DFT results

A neutral Co interstitial in CaCoF5 (C2/c) (28-atom cell, from the pure elements) was studied in SOGGA (remark: not the ground state; doubtful: it includes the strain energy of another functional's geometry), where its energy of formation equals -0.54 eV.